First-principles data

We ran r²SCAN+rVV10 on tetragonal gold gallium selenide (AuGaSe2) (P4_2/m) and found that its m_e* (∥ ab) is 0.68 m₀ and its m_e* along c is 1.1 m₀. We ran hybrid DFT (HSE06) on triclinic RbCoSe2O8 (P-1) and found that its calculated direct band gap is 2.91 eV.